(111)-oriented SrF$_{2}$ surface, top Sr atom (originally bonded to 7 F) carrying 2 C2H5 (the surface has 2 F fewer), periodic surface cell, 1.29 nm² in area | r2SCAN+rVV10 | Bader charge of the Sr atom 1.67 e | total Bader charge of the ligands -1.57 e | outward displacement of the Sr atom 0.02 Å | length of the Sr atom's shortest bond to the surface 2.48 Å | number of the Sr atom's remaining bonds to the surface 5
Al$_{2}$MgO$_{4}$ spinel, Sr-on-Al substitution (SrAl) | r²SCAN | Bader charge of the Sr atom (defect charge -1) 1.50 e